With r2SCAN, we obtain for the O atom (of those within 4 Å) whose 1s level changes most at an O vacancy holding two H (charge 0) in a-InGaZnO (In:Ga:Zn = 3:1:2) (remark: such values missed their lab check; a learned potential made the glass; some sites include a lasting rearrangement of the glass) an absolute value of C_Q(¹⁷O), averaged over 8 sites of 3.49 MHz, a ¹⁷O NMR quadrupolar coupling magnitude abs(C_Q), lowest of 8 sites of 1.62 MHz, a 8-site maximum of the magnitude of C_Q = eQV_zz/h for O-17 of 6.03 MHz and a 1σ dispersion in the magnitude of C_Q (e²qQ/h) for ¹⁷O over 8 sites of 1.49 MHz.
With r2SCAN, we obtain for the O atom (of those within 4 Å) whose 1s level changes most at an O vacancy holding two H (charge 0) in amorphous In-Ga oxide (In:Ga = 1:1) (remark: such values missed their lab check; a learned potential made the glass; some sites include a lasting rearrangement of the glass) an absolute value of C_Q(¹⁷O), averaged over 8 sites of 3.79 MHz, a ¹⁷O NMR quadrupolar coupling magnitude abs(C_Q), lowest of 8 sites of 1.87 MHz, a 8-site maximum of the magnitude of C_Q = eQV_zz/h for O-17 of 5.96 MHz and a 1σ dispersion in the magnitude of C_Q (e²qQ/h) for ¹⁷O over 8 sites of 1.27 MHz.
With HSE06 on r²SCAN geometries, we obtain for a hydroxyl's O at interstitial H (charge -1; with two electrons trapped on metals) in amorphous InGaZnO4 (cooled at 270 K/ps) (remark: such values missed their lab check; a learned potential made the glass; some sites may ionize in a larger cell; some sites aren't minima in HSE06; most sites include a lasting rearrangement of the glass; most sites are probably less stable than at charge +1) a mean absolute ¹⁷O NQCC (C_Q) for the 6 sites with a first coordination shell of 2 In and 1 Zn of 4.80 MHz and a mean absolute ¹⁷O NQCC (C_Q) for the 5 sites with a first coordination shell of 1 In and 2 Zn of 5.68 MHz.